- WOF4 + BCl3 → WOClF3 + BCl2F TS (ligand exchange, gas phase), singlet path, step 2 of 2: ωB97X-D3(BJ) boron–fluorine distance for the bond that the reaction forms 1.39 Å, MBO(B–F) for the bond formed during the reaction 0.91